DFT results

| formula | case | functional | remark | intensity-weighted harmonic frequency ΣI_iω_i/ΣI_i [cm^-1] |
|---|---|---|---|---|
| amorphous SiO2 with 4.1 OH per nm² | band of the bend of OH bonded to Si (mixed with the Si-O stretch of OH bonded to Si; motion of the slab's own bonds; the lower in wavenumber of 2 such; 5 modes per cell) at the reacting site before the step O-H* + HfCl4 → O-HfCl3* + HCl, 1.5 nm² cell | DFT-PBEsol | such values missed their lab check in r2SCAN+rVV10; one small patch, and a learned potential made the glass | 869 |